Simulation summary

Crystal & Symmetry & System & Functional & Remark & Result \\
\hline
zinc germanium dinitride & P-6m2, No. 187 & in the unit cell of ZnSiN2 & r²SCAN+D3(BJ) & - & ⟨dNN⟩ 1.799 Å; mean distance d_avg of the 3 nearest atoms from the Ge site 1.799 Å \\
rock-salt zinc monoxide & - & (110) plane strained biaxially by -3%, remaining dimensions unchanged & DFT-PBE & - & ⟨dNN⟩ 2.104 Å; shortest Zn–neighbor distance in the first coordination shell 2.104 Å; longest Zn–neighbour distance in the first coordination sphere 2.137 Å \\
tantalum monophosphide & P-6m2, No. 187 & in the unit cell of MoP & DFT-PBE & - & ⟨dNN⟩ 2.460 Å; mean distance d_avg of the 6 nearest atoms from the Ta site 2.460 Å \\
ZnMn5Ir2 & Amm2 & on the lattice of MgMn5Ir2 & DFT-PBE & doubtful & ⟨dNN⟩ 2.608 Å; mean distance d_avg of the 12 nearest atoms from the Zn site 2.670 Å \\
SiPt & I-4m2 & on the lattice of SiSn & DFT-PBEsol & - & ⟨dNN⟩ 2.755 Å; mean distance d_avg of the 6 nearest atoms from the Pt site 2.834 Å \\
NiSnO2Cl2 & - & 2D sheet, εxx = +1.5%, other strain components zero, x ∥ shortest lattice vector & DFT (LDA) & - & ⟨dNN⟩ 2.153 Å; vertical distance between the top and bottom atoms 5.107 Å; shortest O–neighbor distance in the first coordination shell 2.010 Å; longest O–neighbour distance in the first coordination sphere 2.214 Å \\
Hf2GeSiO8 & I-4m2, No. 119 & under +3% shear between [110] and [001] & DFT-PBEsol & - & ⟨dNN⟩ 1.758 Å; shortest Hf–neighbor distance in the first coordination shell 2.081 Å; longest Hf–neighbour distance in the first coordination sphere 2.323 Å \\
Ge4SSe2Te & Pm, No. 6 & ε = +1% along [010], all other strain components zero & rev-vdW-DF2 & - & ⟨dNN⟩ 2.560 Å; shortest Se–neighbor distance in the first coordination shell 2.575 Å; longest Se–neighbour distance in the first coordination sphere 2.628 Å \\